Calculations on SiOF2 in Pbcm, no. 57 with r²SCAN+rVV10 shifted to the HSE06 gap yield a lowest photon energy with direct absorption coefficient α_dir ≥ 1 μm⁻¹ of 9.68 eV, a calculated energy difference ΔE (absorption onset minus band gap) of 1.11 eV, a lowest photon energy with direct absorption coefficient α_dir ≥ 10 μm⁻¹ of 10.55 eV, a 589 nm absorption coefficient due to k-conserving transitions of 0.00 per μm and an ideal solar conversion efficiency of a 0.5 micron thick PV cell without phonon-assisted absorption of 0.0 %. Calculations on K3Cu3P2 in R-3m with r2SCAN yield a bulk modulus B0 of 30 GPa. With r²SCAN+rVV10, we obtain for Pu3UTl3Se8 in R-3m, no. 166 a volume per atom of 31.6 Å3/atom. Calculations on C11H19NO6 in P-1, no. 2 with r²SCAN+rVV10 yield a hull distance of 96 meV atom⁻¹, an energy of cohesion of 4.58 eV atom⁻¹ and a crystal density of 1.48 g cm⁻³.